Q: What does r2SCAN+U give for K<sub>2</sub>InVF<sub>6</sub> (P-1)?
A: The electron m* at 15° relative to the c axis is 11 m_0 and the conduction-band effective mass at 15° from [1−10] is 15 m_0.

Q: What does r2SCAN give for RbHgIrF<sub>6</sub> (P312)?
A: The in-plane electron effective mass m*<sub>ab</sub> is 1.1 m_0 and the electron mass parallel to the c-axis is 1.4 m_0.

Q: What does r2SCAN+rVV10 give for Cs3Pb2CdBr9 (P-3m1)?
A: The in-plane electron effective mass m*<sub>ab</sub> is 0.29 m_0 and the electron mass parallel to the c-axis is 0.28 m_0.

Task: estimate the r2SCAN+U result for Sr<sub>2</sub>NpMoO<sub>6</sub> (P2<sub>1</sub>/c).
Answer: electron effective mass at 3° from the normal to the bc plane 11 m_0, electron m* at 3° relative to the c axis 11 m_0 and electron m* (∥ b) 13 m_0

Task: estimate the r2SCAN+rVV10 result for Ir(SO<sub>4</sub>)<sub>2</sub> (C2/m).
Answer: electron m* at 28° relative to the c axis 6.9 m_0, conduction-band effective mass at 11° from [101] 10 m_0 and electron m* (∥ b) 19 m_0

Q: What does r2SCAN+U+rVV10 give for Cs<sub>6</sub>ZnFeO<sub>5</sub> (Cm)?
A: The electron m* (∥ b) is 0.43 m_0, the conduction-band effective mass at 3° from [101] is 0.44 m_0 and the conduction-band effective mass at 2° from [10−1] is 0.58 m_0.

Task: estimate the r2SCAN+rVV10 result for LiPbBiCl<sub>6</sub> (P-31c).
Answer: in-plane electron effective mass m*<sub>ab</sub> 1.1 m_0 and electron mass parallel to the c-axis 0.79 m_0

Task: estimate the r2SCAN+U result for Ra<sub>2</sub>FeNpO<sub>6</sub> (I4/mmm).
Answer: in-plane electron effective mass m*<sub>ab</sub> 7.2 m_0 and electron mass parallel to the c-axis 5.8 m_0